{"compound": "Zr2AlN", "space_group": "R-3m", "method": "PET-OMAD-S (machine-learned potential)", "C44 [GPa]": 76.55, "Poisson's ratio (Voigt–Reuss–Hill average)": 0.261, "longitudinal wave speed cL in a polycrystal [km s⁻¹]": 6.318, "polycrystalline transverse sound velocity [km s⁻¹]": 3.594, "Debye temperature derived from elastic moduli [K]": 471.2}